Calculated properties

Calculations on the initial uptake of tricarbonyl(trimethylenemethane)ruthenium with no inhibitor on Si0.5Ge0.5(100)-(2×1), with one H on each dimer atom versus amorphous SiO2 with 4.1 OH per nm² (10 Pa precursor partial pressure) with transition-state theory on HSE06-D3(BJ)//r2SCAN+rVV10 (no better than guessing on published processes) (remark: r2SCAN+rVV10 missed its lab check on sticking probabilities; first steps on ideal surfaces, not a film's selectivity; one patch of a glass that a learned potential made; the limits are for a further step that takes 1 s or no time; the reference surface relaxed to a lower form; the slab has a lower form; this approach missed its lab check on selectivity; uptake on H-terminated SiGe is rough) yield a lower bound on log10 of the ratio of the uptake rate on H-terminated SiGe to that on SiO<sub>2</sub> at 250 °C of -7.8, a lower bound on log10 of the ratio of the uptake rate on H-terminated SiGe to that on SiO<sub>2</sub> at 350 °C of -6.3, an upper limit of log10(uptake rate on H-terminated SiGe / uptake rate on SiO<sub>2</sub>) at 250 °C of -5.5 and an upper limit of log10(uptake rate on H-terminated SiGe / uptake rate on SiO<sub>2</sub>) at 350 °C of -2.4.